Simulation summary

RbCrC2O6 in R-3, B substituting for C, 1 in 8 by GW (G0W0 from HSE06) -> theoretical widest DOS gap near the Fermi level E<sub>F</sub> 3.041 eV, theoretical energy separation between the highest filled and lowest empty states 2.637 eV
PdTeO<sub>3</sub> in No. 11, 2D sheet, 2 layers by r²SCAN+rVV10 -> CBM effective mass 1.39 m_0
TiMnO<sub>4</sub> in No. 13, (001)-oriented surface, 4.9 Å film by r2SCAN meta-GGA (remark: not the ground state) -> theoretical E<sub>g</sub> 1.1 eV
Si<sub>11</sub>C in No. 156, As<sub>Si</sub> (site 4 of 11), 9.09% As by BEEF-vdW -> DOS within ~0.4 eV of E<sub>F</sub> 0.266 states/eV per atom
CuGa<sub>5</sub> in No. 140, neutral Cu<sub>i</sub>, 24-atom cell by WC -> DOS within ~0.4 eV of E<sub>F</sub> 0.337 states/eV per atom
MoNi<sub>2</sub>Si<sub>3</sub> in No. 160, (11-20)-oriented surface, 3.7 Å film by HSE06 hybrid DFT (remark: doubtful: it includes the strain energy of another functional's geometry) -> surface energy σ 1.8 J/m2
SrAu<sub>6</sub>Si in No. 166, (10-10)-oriented surface, 9.7 Å film by GGA-PBEsol -> vacuum work function 4.3 eV
Ca<sub>2</sub>Pd<sub>6</sub>As<sub>3</sub> in No. 189 by HSEsol -> theoretical E<sub>g</sub> 0.0 eV
Cr<sub>3</sub>Co, film with its surfaces parallel to the (001) planes, about 8 Å thick ({110} on the underlying cubic axes) by GGA-PBEsol (remark: doubtful) -> vacuum work function 5.0 eV
LaRhGe in No. 109, (110)-oriented surface, 7.6 Å film by r²SCAN+SOC (remark: doubtful: it includes the strain energy of another functional's geometry) -> surface energy σ 1.2 J/m2
TaCr<sub>2</sub> in No. 227, Cd<sub>Ta</sub>, 1 in 8 by HSE06 hybrid DFT -> ΔE<sub>sub</sub> 1.7 eV
Hf2PdZnGe2 (hafnium palladium zinc germanide) in Pmc21, Au on the Zn site (AuZn), 1 of 4 replaced by HSE06 hybrid DFT -> ΔE<sub>sub</sub> -0.3 eV
SrAg<sub>2</sub>GaSi in No. 107, (100)-oriented surface, 4.4 Å film by vdW-DF2 (remark: doubtful: it includes the strain energy of another functional's geometry) -> surface energy σ 0.8 J/m2
SrIn5 in P6/mmm, neutral Sr vacancy, 36-atom cell by r2SCAN meta-GGA (remark: doubtful) -> DOS within ~0.4 eV of E<sub>F</sub> 0.463 states/eV per atom
HfZrZn<sub>2</sub> in No. 123, Nb<sub>Zr</sub>, 1 in 8 by HSE06 hybrid DFT -> theoretical energy separation between the highest filled and lowest empty states 0.000 eV
Na<sub>2</sub>UTeO<sub>7</sub> in No. 40, Pb<sub>Na</sub> (8-fold site), 1 in 8 by r2SCAN meta-GGA (remark: doubtful: it includes the strain energy of another functional's geometry) -> ΔE<sub>sub</sub> 1.7 eV
LaPt<sub>2</sub>Ge in No. 63 by GGA-PBEsol -> E<sub>f</sub> -1.0 eV per atom
La<sub>3</sub>ZnO in No. 74, neutral V<sub>Zn</sub>, 30-atom cell, from the pure elements by r²SCAN+SOC (remark: doubtful: it includes the strain energy of another functional's geometry) -> formation enthalpy 1.7 eV
Hf<sub>3</sub>Si in No. 82 by MS-PBEl (remark: doubtful: it includes the strain energy of another functional's geometry) -> E<sub>f</sub> -0.5 eV per atom
V<sub>2</sub>CoNi<sub>5</sub> in No. 139 by r2SCAN meta-GGA (remark: doubtful) -> volume per atom 11 Å³/atom
Bi<sub>2</sub>Te<sub>2</sub>Se in No. 11, (001)-oriented surface, 11.9 Å film by HISS -> theoretical minimum direct band gap 0.990 eV; vs experiment: Bi2Te2Se (R-3m): band gap = 0.3 eV (n-type)
In<sub>2</sub>F<sub>3</sub> in No. 12 by GGA-PBEsol -> volume per atom 18 Å³/atom
Ag3AsS4 in Pmn21, (100) surface, 15.5 Å film by HSE06 hybrid DFT -> ionization potential 6.4 eV
InGaZnO<sub>4</sub> in No. 160, H<sub>Ga</sub>, 1 in 4 by r²SCAN+rVV10 -> ΔE<sub>sub</sub> 6.3 eV
YNi<sub>4</sub>As<sub>2</sub> in No. 136, (001)-oriented surface, 7.5 Å film by GGA-PBEsol -> surface energy σ 1.8 J/m2
hexagonal Ga<sub>2</sub>S<sub>3</sub> in No. 169, Sb<sub>S</sub> (site 1 of 3), 1 in 18 by PBEsol+D3 (remark: doubtful) -> total spin moment m<sub>s</sub> of the cell 0.179 μB, largest atomic spin magnetic moment 0.037 μB
Ta<sub>5</sub>W<sub>4</sub>Al in No. 123 by r²SCAN+SOC -> DOS within ~0.2 eV of E<sub>F</sub> 0.560 states/eV per atom
SrMg<sub>6</sub>Au<sub>4</sub> in No. 187 by rev-vdW-DF2 -> DOS within ~0.4 eV of E<sub>F</sub> 0.436 states/eV per atom
Sc<sub>3</sub>S<sub>2</sub> in No. 167, (0001)-oriented surface, 5.8 Å film by HSE06 hybrid DFT -> theoretical E<sub>g</sub> 0.0 eV
Hf<sub>2</sub>ZrIrN in No. 63, (110)-oriented surface, 6.2 Å film by GGA-PBEsol -> surface energy σ 2.2 J/m2
Zr<sub>2</sub>CoS<sub>4</sub> in No. 8 by HSE12s -> largest atomic spin magnetic moment 1.764 μB
TaV<sub>2</sub>Fe<sub>3</sub> in No. 123 by PET-OMat-S (machine-learned potential) -> C44 79.20 GPa, Poisson's ratio (Hill) 0.318, longitudinal wave velocity of the polycrystalline aggregate 5.781 km/s, polycrystalline transverse sound velocity 2.989 km/s, elastic Debye temperature θ<sub>D</sub> 428.3 K